DFT results

| formula | symmetry | case | method | mean atomic volume [Å³ per atom] |
|---|---|---|---|---|
| VCrB2 | Pm, no. 6 | - | SevenNet-0 (machine-learned potential) | 9 |
| Pt5Al6 | Immm, no. 71 | - | DFT (LDA) | 15 |
| Pb3Si3N8 | P-6 | -1.6% biaxial strain in the (0001) plane | PET-MAD-S 1.6 (machine-learned potential) | 13 |
| fluorine | I4/mmm, no. 139 | - | vdW-DF3-opt1 | 10 |
| Rh2RuAl4 | R3m, no. 160 | +1% (0001) biaxial strain | HISS | 14 |
| Na2UF8 | I4/mmm, no. 139 | +3.6% (001) biaxial strain | DFT-PBEsol | 16 |
| LaIrCoSi2 | I-4m2, no. 119 | - | DFT-r2SCAN | 17 |
| La4GeSi3 | Pmm2, no. 25 | -0.75% (001) biaxial strain | DFT-HSE06 | 26 |